Computed values

ClF3/a-SiO2 with 4.1 surface OH groups per nm² (coverage 0.69 × 10¹⁴ cm⁻², molecular state) was studied in r²SCAN+rVV10 (remark: one small patch, and a learned potential made the glass; the surface is metastable, as it has a lower form), where its shortest O-H···F hydrogen bond length, from surface H to acceptor F equals 1.77 Å and its largest change in Cl-F bond length on adsorption equals 0.084 Å.
Within PBE0-D3(BJ)/SMD//B3LYP-D4, the aqueous cleavage of the Zr-O bond of Zr(OH)3-OZr(OH)3 (a cluster model of ZrO2) by HF (3 further explicit waters, etchant at 1 mol/L, a path on which the metal first binds the new group) (remark: this method missed its lab check; includes the metal's uptake of water; the metal may hold too few waters; forms with a further bridge, which can be much lower, were left out) is found to have a ΔG(separated reactants → reactant complex) at 25 °C of -48.0 kJ mol⁻¹, a free energy of the Zr–F bond-forming transition state TS1 relative to the isolated reactants at 25 °C of -28.1 kJ mol⁻¹, a G_rel of the intermediate after coordination of a new non-water ligand to the metal and before bond cleavage (25 °C, reference: separated reactants) of -94.0 kJ mol⁻¹, a ΔG‡(TS2) with respect to the separated reactants for Zr–O bond scission at 25 °C of -49.0 kJ mol⁻¹ and a G_rel of the product complex (25 °C, reference: infinitely separated reactants) of -68.7 kJ mol⁻¹.
Zr2P (zirconium phosphide) (space group Cmmm, #65) was studied in RPBE//rev-vdW-DF2 (remark: not checked against measurements), where its E_f (from solid Zr and black phosphorus) equals -1.09 eV atom⁻¹.
The ligand transfer F* + BBr3 → Br* + BFBr2, which hands Br to a top Hf atom (originally bonded to 6 F) on HfF4(100) surface (1.52 nm² slab cell) was studied in r²SCAN+rVV10, where its Bader charge of the reacting Hf atom at the transition state equals 2.90 e, its Bader charge of the reacting F atom at the transition state equals -0.73 e, its Bader charge of the reacting B atom at the transition state equals 1.72 e and its Bader charge of the reacting Br atom at the transition state equals -0.51 e.
NF3 adsorbed on bare β-Ga2O3(010) (coverage 0.73 per nm², intact) was studied in rev-vdW-DF2//r²SCAN+rVV10 (remark: not checked against measurements; the surface is metastable, as it has a lower form; at best metastable, as a reacted form is lower in r2SCAN+rVV10), where its ΔE_ads (negative means binding) equals -0.31 eV.
Within HISS, a V_Si center in β-trisilicon tetranitride (spin state with total moment 2 μB for defect charge 0 and 1 μB for defect charge -1) is found to have a ΔQ (0/-1) of 1.00 amu^½ Å and a ΔR_max between charge states 0 and -1 of 0.10 Å.
Within r²SCAN+rVV10 on rev-vdW-DF2 geometries, an ordered monolayer of the amine C6H7N (R-NH2 → RNH2*, R = phenyl) on bare m-HfO2(001) surface (2.53 molecules per square nanometre, with 2 in the computational cell) (remark: not checked against measurements; includes a rearrangement of the surface) is found to have an energy of reaction per attached molecule starting from the unfunctionalised substrate and the gas (negative if downhill) of -1.99 eV.
CF2 on p(2×1)-O/Mo(110), 0.5 ML O in threefold hollows (coverage 0.89 × 10¹⁴ cm⁻², molecular state) was studied in vdW-DF2, where its shortest C_ads–Mo_surf bond distance equals 2.15 Å.
Within HSE06 on r²SCAN+rVV10 geometries, V_Al–O_N at the 180° (10-10) DW in w-AlN (zigzag IDB*, q = -2, defect sites (0.333, 0.667, 0) and (-0.333, 0.333, 0) in the nonpolar parent cell, 1 defect per 93 Å²) (remark: not checked against measurements; uncorrected for its images' field, which can attract the wall) is found to have a defect–domain-wall binding energy (positive = attractive) of 0.634 eV and an abs(ΔE) between the two domains of 0.000 eV.
Slip on (101) with slip vector [010] in palladium monogermanide (PdGe) (space group Pnma, #62) (interplanar spacing at the slip plane 1.60 Å, lattice parameters b < a < c) was studied in r2SCAN meta-GGA, where its Burgers vector magnitude of the slip equals 3.563 Å.
Within RPBE//rev-vdW-DF2, SiHCl2 adsorbed on Si-terminated ZrSi2(021) (axes c < a < b) (remark: the same calculation in rev-vdW-DF2 missed its lab check) is found to have a formation energy referenced to gas-phase HCl, SiH4 and H2 of -1.83 eV.
Within r²SCAN on r²SCAN+rVV10 geometries, a surface Ni atom (bonded to 4 Si, and to In of the adsorbate; level with the adsorbate-free surface's top heavy atom) beside reacted InCl3 (split into In (on Ni) and 3 × Cl (on Si)) on bare NiSi(010), in the setting Pnma, whose b is the shortest axis (coverage 0.89 per nm²) (remark: the thin slab distorts; the surface is metastable, as it has a lower form; other products may be lower) is found to have an initial-state Bader charge of Ni (no core hole) of -0.63 e and a final-state Bader charge of Ni, including the core-hole charge of -0.22 e.
Within HSE06 + Boltzmann transport with a constant mean free path, zirconium monoarsenide (ZrAs) (space group Fm-3m, #225) (r2SCAN-optimized geometry) (remark: the same calculation in r2SCAN missed its lab check; the lattice has imaginary phonons at 295 K in one or more functionals) is found to have a single-band carrier concentration at 295 K from the absolute value of the mean RH of 3.46 ×10²² cm⁻³ and a Hall mobility per nanometre of carrier mean free path (T = 295 K) of 1.75 cm2/V·s.
Within r2SCAN meta-GGA, a Ga atom (bonded to 4 O; 2.69 Å from the defect) at interstitial H (charge +1; as a hydroxyl; nearest metals In at 2.6 Å, Ga at 2.7 Å, Zn at 2.7 Å, Zn at 2.8 Å and Ga at 3.0 Å) in InGaZnO4 (amorphous) (remark: not checked against measurements; a learned potential made the glass; without the cell's charged background, about 0.2 eV higher per unit of positive charge; with the core hole its sign may differ) is found to have a Ga 1s binding energy shift without final-state effects, relative to the Ga average in the defect-free film of 0.37 eV and an initial-state contribution to the Ga 1s binding energy shift, referenced to the same atom with no defect present of 0.22 eV.
CHCN* → CH* + CN* on Cu(111) was studied in harmonic transition-state theory on rev-vdW-DF2 (remark: this method missed its lab check on barriers), where its log10(kf/s⁻¹) at 200 °C equals -2.1, its log10(kf/s⁻¹) at 300 °C equals 0.7, its log10(kf/s⁻¹) at 400 °C equals 2.6 and its log₁₀(k_−1/s⁻¹), reverse step, per site with θ = 1 for each reacting adsorbate, T = 300 °C equals 5.2.
the reaction WCl5(g) + e⁻ → WCl4(g) + Cl⁻(g) was studied in B2GP-PLYP-D3(BJ)//ωB97X-D3(BJ) (remark: not checked against measurements), where its thermodynamic energy threshold E_thr at 0 K equals -0.63 eV.
the reaction Ru(tmm)(CO)3(g) + 11 O3(g) → Ru(s) + 7 CO2(g) + 3 H2(g) + 11 O2(g) (tmm: trimethylenemethane) was studied in RPBE//rev-vdW-DF2 (remark: this method missed its lab check, putting depositions too far uphill), where its reaction energy (electronic) equals -38.92 eV, its free energy change of the reaction at 200 °C, 1 bar of each gas equals -44.85 eV, its free energy change of the reaction at 300 °C, 1 bar of each gas equals -46.02 eV and its free energy change of the reaction at 400 °C, 1 bar of each gas equals -47.18 eV.
Within HSE06 hybrid DFT, interstitial Sc in diamond cubic Si (space group Fd-3m) (charge +1, spin 1, about C3v symmetry, nucleus: Si with 4 Si at 2.34 to 2.45 Å and 1 Sc at 2.82 Å, 2.82 Å from the atom with the most spin, mean of 3 alike) (remark: the ground state is unsure) is found to have a site spin magnetisation (Voronoi-cell integration) of 0.105 electrons, a spin-up minus spin-down s occupation in the atom's PAW sphere of 0.001 electrons, a PAW-sphere p spin population of the atom of 0.029 electrons and a d-orbital spin population in the atom's PAW sphere of 0.002 electrons.
TiI3 adsorbed on the (131) surface of C54-phase TiSi2 with mixed Si/Ti termination (lattice parameters a < b < c) was studied in RPBE//rev-vdW-DF2 (remark: the same calculation in rev-vdW-DF2 missed its lab check on binding energies), where its ΔG of adsorption at 200 °C and a pressure of 10 Pa, harmonic adsorbate model equals -1.48 eV, its ΔG of adsorption at 300 °C and a pressure of 10 Pa, harmonic adsorbate model equals -1.18 eV and its ΔG of adsorption at 400 °C and a pressure of 10 Pa, harmonic adsorbate model equals -0.89 eV.
the aqueous-phase reaction [Cd(NH2OH)(H2O)5]²⁺ + NH2OH → [Cd(NH2OH)2(H2O)5]²⁺ (ligand, in any protonation state: hydroxylamine) was studied in ωB97M-V/SMD//B3LYP-D4 with no outer waters (remark: this method missed its lab check; the method's mean absolute error on like measurements is 8.1 log units), where its log10 of the stability constant at 25 °C equals -0.8 and its standard reaction free energy ΔG° at 25 °C equals 4.3 kJ mol⁻¹.
Within ωB97M-V/SMD//B3LYP-D4, the transition state in the aqueous cleavage of the Hf-O bond of Hf(OH)3-OAl(OH)2(H2O) (a cluster model of doped or mixed HfO2) by OH⁻ (3 further explicit waters, etchant at 1 mol/L, hydrolysis; at this point: Hf-O breaks) is found to have a Wiberg bond index of the Hf–O bond to the leaving group of 0.07, a net atomic charge of the hafnium centre from intrinsic atomic orbitals of 1.76 e and a leaving-oxygen IAO charge of -0.93 e.
Within harmonic transition-state theory on optB88-vdW//rev-vdW-DF2, the reaction cod* + O* → cyclo[CH2CH2CHCHCH2CHCHCH]* + OH* on Rh(211) (cod: 1,5-cyclooctadiene) (remark: the same calculation in rev-vdW-DF2 missed its lab check on barriers) is found to have a base-10 logarithm of the per-site forward rate constant in s⁻¹ at 200 °C and unit coverages of -1.7, a base-10 logarithm of the per-site forward rate constant in s⁻¹ at 300 °C and unit coverages of 0.9, a base-10 logarithm of the per-site forward rate constant in s⁻¹ at 400 °C and unit coverages of 2.7 and a log₁₀(k_−1/s⁻¹), reverse step, per site with θ = 1 for each reacting adsorbate, T = 300 °C of -3.3.
Within ωB97X-D3(BJ), the vapor-phase ligand metathesis of GaF3 with AlH(CH3)2 giving GaHF2 and Al(CH3)2F is found to have a molar reaction entropy ΔrS at T = 298 K and p = 1 bar of 8.6 J/(mol K) and a vibrational zero-point term in ΔrH of 2.3 kJ mol⁻¹.
The B_C-V_C associate in diamond (carbon) (charge -1, spin 1, about C3v symmetry, nucleus: C with 4 C at 1.51 to 1.56 Å, 1.51 Å from the atom with the most spin, mean of 3 alike) was studied in HSE06 hybrid DFT, where its A_iso(¹³C) equals -9.27 MHz, its axial component b of the carbon-13 hyperfine tensor (A∥ = a + 2b) equals 0.67 MHz, its site spin magnetisation (Voronoi-cell integration) equals -0.005 electrons, its spin-up minus spin-down s occupation in the atom's PAW sphere equals -0.003 electrons and its PAW-sphere p spin population of the atom equals -0.012 electrons.
Within HSE06 hybrid DFT, Li on Al's site next to Ti on Al's site in wurtzite AlN (space group P63mc) (in its lowest form at each charge) (remark: its two charges lie on unlike sites or axes; not checked against measurements) is found to have a transition level ε(0/1-) measured from the VBM of 1.32 eV, a ∂(ε(0/-1) − E_VBM)/∂P of -5 meV/GPa and a pressure coefficient of the (0/-1) transition level relative to the conduction band, as depth below the CBM of 48 meV/GPa.
Within HSE06 on r²SCAN geometries, an O atom (bonded to 3 Ga; 3.02 Å from the defect) at interstitial H (charge -1; as H on metal; nearest metals Ga at 1.7 Å, In at 2.0 Å, Ga at 3.1 Å, Ga at 3.2 Å and Ga at 3.2 Å) in amorphous In-Ga-O with In:Ga = 1:5 (remark: such values missed their lab check; a learned potential made the glass; usually not the lowest form at this charge; includes a lasting rearrangement of the glass) is found to have a ¹⁷O QCC (C_Q) of 5.36 MHz.
the reaction Hhfac* → hfac* + H* on Al-terminated θ-CuAl2(001) (Hhfac: hexafluoroacetylacetone (enol), hfac: hexafluoroacetylacetonate) was studied in harmonic transition-state theory on RPBE//rev-vdW-DF2 (remark: the surface itself rearranges), where its log₁₀(k_−1/s⁻¹), reverse step, per site with θ = 1 for each reacting adsorbate, T = 300 °C equals 2.2.
A Fe_Si center in sinoite (disilicon dinitride oxide) (charge 0, spin 2, about C1 symmetry, nucleus: N with 2 Si at 1.70 Å and 1 Fe at 1.88 Å, 1.88 Å from the atom with the most spin) was studied in PBEsol on HSE06 geometries, where its a_iso(¹⁴N) equals 7.66 MHz, its axial part b of the ¹⁴N hyperfine interaction (A∥ = a_iso + 2b) equals -1.29 MHz, its ¹⁴N quadrupole coupling constant e²qQ/h equals -1.10 MHz and its site spin magnetisation (Voronoi-cell integration) equals 0.225 electrons.
Within r²SCAN with HSE06 band edges, a Ta_Zr center in ordered Hf0.5Zr0.5O2 (space group Cmmm, #65) (remark: a further charge may be stable; this method missed its lab check) is found to have a highest stable defect charge state of 1 e and a minimum stable charge q_min of 0.00 e.
Within transition-state theory on RPBE//r²SCAN+rVV10, the etch step (*Ge)2Si(OH)2 + H2O(g) → (*Ge)Si(OH)3 + *GeH (H2O breaking the Si-Ge back bond; once the site has reacted with 1 H2O) on Si0.5Ge0.5(100)-(2×1), with one H on each dimer atom (at the Si that starts bonded to O at 1.64, O at 1.65, Ge at 2.38 and Ge at 2.39 Å, whose 2.38 Å bond breaks, 1.22 nm² cell) (remark: r2SCAN+rVV10 missed its lab check on barriers; one random arrangement of the alloy) is found to have a log10(r/s⁻¹) for barrier crossing per vacant site from the gas at 1 Torr and 25 °C of -17.1, a log10(r/s⁻¹) for barrier crossing per vacant site from the gas at 1 Torr and 250 °C of -9.0, a log10(r/s⁻¹) for barrier crossing per vacant site from the gas at 1 Torr and 600 °C of -4.7 and a log10(k/s⁻¹) for barrier crossing from the adsorbed state at 25 °C of -9.2.
the attack of aqueous HO2⁻ on the Si model cluster Si(SiH3)(OH)2-SiH3 that splits the Si–Si bond while preserving the anion's O–O linkage (plus 3 explicit H2O, etchant conc. 1 M, proceeding associatively) was studied in ωB97M-V/SMD//B3LYP-D4 (remark: this method missed its lab check; the change with temperature is unreliable), where its Gibbs free energy of activation ΔG‡ at 80 °C for the greatest climb from the reactants or any previously reached minimum equals 25.9 kJ mol⁻¹ and its log10 of the reaction rate per bond in 1/s from the Eyring equation at 80 °C with 1 M etchant equals 9.0.
The reaction MoO2Cl* + H2 → MoHOCl(OH)* on amorphous TiO2 with 4.1 OH per square nanometre, following O-H* + MoO2Cl2 → O-MoO2Cl* + HCl (in-plane cell area 1.46 nm²) was studied in r²SCAN+rVV10 (remark: one patch of a glass that a learned potential made; the precursor's own reaction is doubtful), where its Bader charge of the reacting Mo atom at the transition state equals 2.59 e and its Bader charge of the reacting O atom at the transition state equals -1.04 e.